Calculated properties

At the PBEsol at r2SCAN's lattice level, Si_{Ge}–Y_{Ge} in quartz-type GeO2 (charge -1, C1 symmetry, local vibrational mode: the 2nd highest of 7, in a phonon gap) (remark: its lab check passed, but had no case like this; the structure may be metastable in r2SCAN) shows a vibrational frequency in the harmonic approximation of 667 cm-1. At the DFT-PBEsol level, the band of the O-H stretch of hydrogen-bonded OH bonded to Hf and Si (one mode per cell) at the reacting site before the step O-HfI3* + H2S → O-HfI2(SH)* + HI (earlier: HfI4 binds at O-H and loses I as HI) on hydroxylated (101) face of α-cristobalite SiO2 with 4.9 OH nm⁻² present as single silanols (1.6 nm² supercell) (remark: such values missed their lab check in r2SCAN+rVV10) shows a vibrational frequency in the harmonic approximation of 3184 cm-1. According to DFT (r2SCAN), C on As's site next to C on As's site in CuAu-I ordered InGaAs2 (space group P-4m2) (In and Ga in alternate (001) planes (the real alloy is mostly random), charge +2, C1 symmetry, local vibrational mode: the 4th highest of 4 found about its light atoms) (remark: may lie within the host's longitudinal optical band) has a vibrational frequency in the harmonic approximation of 281 cm-1 and a harmonic vibrational frequency with carbon-13 substituted for both of the defect's carbon-12 atoms of 278 cm-1. According to r2SCAN+rVV10, the band of the symmetric Al-Mo stretch of Mo bonded to four Al and four Cl (mixed with the motion of the slab's own bonds; Al-Cl stretch of Cl bonded to Al and Mo; one mode per cell) at the reacting site before the step MoCl4* → MoCl3* + Cl* (earlier: MoCl5 dissociates at its bond to Cl) on bare Al(111) (1.1 nm² cell) (remark: such values missed their lab check in r2SCAN+rVV10) has a vibrational frequency in the harmonic approximation of 337 cm-1. At the r2SCAN+rVV10 level, the band of the N-H stretch of hydrogen-bonded NH bonded to three Al (one mode per cell) at the reacting site after the step O-H* + HfCl4 → O-HfCl3* + HCl on (10-10) surface of AlN with one OH group bonded to each outermost aluminum and one hydrogen atom to each outermost nitrogen (0.9 nm² supercell) (remark: the product may have lower forms) shows a vibrational frequency in the harmonic approximation of 3279 cm-1 and a harmonic wavenumber ν̃ of the deuterated analogue (D instead of H) of 2394 cm-1. According to DFT-PBEsol, the band of the bend of OH bonded to two Zn (the higher in wavenumber of 2 such; one mode per cell) at the reacting site after the step O-H* + MoO2Cl2 → O-MoO2Cl* + HCl on amorphous InGaZnO4 with a surface OH density of 6.9 nm⁻² (1.2 nm² supercell) (remark: such values missed their lab check in r2SCAN+rVV10; one small patch, and a learned potential made the glass; the product may have lower forms) has a vibrational frequency in the harmonic approximation of 802 cm-1. At the DFT (r2SCAN) level, Si_{Hf}–Sr_{Hf} in orthorhombic HfO2 (space group Pca2_1, orthorhombic) (charge -2, C1 symmetry, local vibrational mode: the highest of 3) (remark: its lab check passed, but had no case like this) shows a vibrational frequency in the harmonic approximation of 883 cm-1 and a harmonic LVM frequency ω with ³⁰Si instead of ²⁸Si as the defect Si atom of 877 cm-1. At the DFT-PBEsol level, the band of the rock of CH3 bonded to Si (the highest in wavenumber of 3 such; 3 modes per cell) at the reacting site after the step Ge-H* + SiMe3(NMe2) → Ge-SiMe3* + HNMe2 on H-terminated Ge(111) (one H per surface Ge atom) (1.2 nm² supercell) (remark: the product may have lower forms) shows an intensity-weighted average harmonic wavenumber of 813 cm-1. According to rev-vdW-DF2, the band of the C-C stretch of CH3 bonded to C (mixed with the N-C stretch of CH3 bonded to N; N-C stretch of CH2 bonded to C and N; the 2nd highest in wavenumber of 3 such; one mode per cell) at the reacting site after the step Si-H* + Hf(NEtMe)4 → Si-Hf(NEtMe)3* + HNEtMe on Si(100)-(2×1), with one H on each dimer atom (1.2 nm² cell) (remark: the product may have lower forms) has a vibrational frequency in the harmonic approximation of 983 cm-1. According to r2SCAN+rVV10, a gain peak (mostly the scissor of NH2 bonded to two Ru) in the infrared difference spectrum (after less before, reacting groups only, field normal to the surface, 20 cm-1 line width) of the step N2H4 → NH2* + NH2* (N2H4 dissociates at its N-N bond) on bare Ru(0001) (1.0 nm² cell) (remark: such values missed their lab check in r2SCAN+rVV10; the product may have lower forms) has a vibrational frequency in the harmonic approximation of 1545 cm-1. According to HSE06 at r2SCAN's lattice, the point defect Mg_{Si} in 4H-SiC (4H polytype, charge -1, nearly C3v symmetry, local vibrational mode: the 2nd highest of 4, mostly of atoms other than the defect's Mg, in a phonon gap) (remark: its lab check passed, but had no case like this) has a harmonic frequency calculated in the 96-atom host supercell with one k-point of 700 cm-1. According to DFT-PBEsol, the band of the bend of OH bonded to two Al (the 3rd highest in wavenumber of 4 such; one mode per cell) at the reacting site after the step O-H* + MoF6 → O-MoF5* + HF on hydroxylated α-Al2O3(0001), with 15.3 bridging OH per nm² (1.4 nm² cell) (remark: such values missed their lab check in r2SCAN+rVV10; the product may have lower forms) has a vibrational frequency in the harmonic approximation of 786 cm-1. According to RPBE at r2SCAN's lattice, O_{P}–P_{In} in zinc-blende InP (charge +3, C3v symmetry, local vibrational mode: the 2nd highest of 5 found about its light atoms, 2-fold degenerate) has a harmonic frequency calculated in the 64-atom host supercell with one k-point of 413 cm-1. According to PBEsol at r2SCAN's lattice, N_{Se}–V_{Se} in sphalerite ZnSe (charge +1, Cs symmetry, local vibrational mode: the highest of 4, mainly a stretch of Zn-N) (remark: the structure may be metastable in r2SCAN) has a harmonic frequency calculated in the 64-atom host supercell with one k-point of 595 cm-1. At the rev-vdW-DF2 level, the band of the bend of OH bonded to three Zn (mixed with the bend of OH bonded to Mo and Zn; Mo-O stretch of OH bonded to Mo and Zn; the lower in wavenumber of 2 such; one mode per cell) at the reacting site after the step O-H* + MoO2Cl2 → O-MoO2Cl* + HCl on hydroxylated (0001) surface of wurtzite ZnO with 5.6 bridging OH groups per nm² (1.1 nm² supercell) (remark: such values missed their lab check in r2SCAN+rVV10; the slab has an unscreened polarization field; the product may have lower forms) shows a vibrational frequency in the harmonic approximation of 491 cm-1. At the DFT-PBEsol level, the band of the O-H stretch of OH bonded to Hf and Zr (one mode per cell) at the reacting site after the step O-HfCl3* + H2O → O-HfCl2(OH)* + HCl (earlier: HfCl4 binds at O-H and loses Cl as HCl) on hydroxylated monoclinic ZrO2(-111) (bridging OH density 4.5 nm⁻²) (1.3 nm² supercell) (remark: such values missed their lab check in r2SCAN+rVV10; the product may have lower forms) shows a vibrational frequency in the harmonic approximation of 3604 cm-1. According to rev-vdW-DF2, the band of the antisymmetric N-H stretch of NH2 bonded to Hf and Si (one mode per cell) at the reacting site after the step N-Hf(NH2)(NMe2)2* + NH3 → N-Hf(NH2)2(NMe2)* + HNMe2 (earlier: Hf(NMe2)4 binds at N-H and loses NMe2 as HNMe2, then NH3 replaces the grafted group's NMe2 with NH2, releasing HNMe2) on β-Si3N4(0001) with 6.0 NH2/nm² and 6.0 NH/nm² (1.5 nm² supercell) (remark: such values missed their lab check in r2SCAN+rVV10; the product may have lower forms) has a vibrational frequency in the harmonic approximation of 3430 cm-1. At the PBEsol at r2SCAN's lattice level, interstitial H in ZnTe (space group F-43m) (charge -1, C2v symmetry, local vibrational mode: the 3rd highest of 4, a bend or wag of H across its bonds to Zn and Zn) shows a harmonic frequency calculated in the 64-atom host supercell with one k-point of 635 cm-1. At the DFT-PBEsol level, the band of the O-H stretch of hydrogen-bonded OH bonded to three Ti (the higher in wavenumber of 2 such; one mode per cell) at the reacting site after the step O-H* + MoO2Cl2 → O-MoO2Cl* + HCl on TiN(111) with a full layer of O where the next N would be and H on 1/3 of those O (0.9 nm² supercell) (remark: such values missed their lab check in r2SCAN+rVV10; an idealized termination; the product may have lower forms) shows a vibrational frequency in the harmonic approximation of 3228 cm-1. According to PBEsol at r2SCAN's lattice, Zn on Ga's site next to interstitial F in wurtzite GaN (space group P63mc) (charge -1, Cs symmetry, local vibrational mode: the 3rd highest of 6, mostly of atoms other than the defect's F) (remark: may lie within the host's longitudinal optical band) has a vibrational frequency in the harmonic approximation of 729 cm-1. At the rev-vdW-DF2 level, the band of the rock of CH3 bonded to three Mo (the higher in wavenumber of 2 such; one mode per cell) at the reacting site after the step OMe* → O* + CH3* (earlier: OMe is adsorbed alone) on bare Mo(110) (1.1 nm² cell) (remark: such values missed their lab check in r2SCAN+rVV10; the product may have lower forms) shows a vibrational frequency in the harmonic approximation of 646 cm-1. According to hybrid DFT (HSE06), Se_{S}–H_{i} in molybdenite (MoS2) (space group P6_3/mmc, hexagonal) (2H polytype, at the measured lattice, charge -1, Cs symmetry, local vibrational mode: the 2nd highest of 3, a bend or wag of H across its bond to S) has a vibrational frequency in the harmonic approximation of 821 cm-1. At the DFT-PBEsol level, the band of the C-H stretch of CH3 bonded to N (the lower in wavenumber of 2 such; 2 modes per cell) at the reacting site before the step NMe2* + H* → HNMe2 (earlier: HNMe2 dissociates at a bond to H) on bare Rh(111) surface (1.0 nm² supercell) (remark: such values missed their lab check in r2SCAN+rVV10) shows an intensity-weighted average harmonic wavenumber of 2692 cm-1. At the r2SCAN+rVV10 level, the band of the symmetric Ge-H stretch of GeH3 bonded to Si (2 modes per cell) at the reacting site after the step Ge2H6(g) → GeH3* + GeH3* (at the two atoms of one dimer (bare Si and bare Si)) on otherwise H-covered Si0.5Ge0.5(001)-2×1 (2.5 nm² cell) (remark: the product may have lower forms) shows an intensity-weighted average harmonic wavenumber of 2117 cm-1, an anharmonic frequency (Morse estimate) of 2039 cm-1 and a harmonic wavenumber ν̃ of the deuterated analogue (D instead of H) of 1501 cm-1.